Computed values

Task: estimate the DFT-PBEsol result for Li3AgPb4Te4F4 (space group I-42m).
Answer: volume per atom 21.4 Å³/atom

Q: What does DFT-PBEsol give for BaPbRhGe2 (space group Fmm2)?
A: The volume per atom is 23.1 Å³/atom.

Q: What does DFT-PBEsol give for Ag2In3Sn2 (space group C2/m)?
A: The volume per atom is 23.1 Å³/atom.

Q: What does DFT (r2SCAN) give for NbNi4P2 (space group P42/mnm)?
A: The volume per atom is 11.6 Å³/atom.